According to r²SCAN, O_{N} in C2CsI3N2 (Pmmn) (1 of 8 replaced) has a lattice parameter a of 6.819 angstrom, a unit cell dimension b of 16.44 angstrom, a c-axis length of 4.747 angstrom, a mean distance between the dopant and the closest atom of 1.134 angstrom and a per-atom volume change ΔV/V0 of 1.192 %.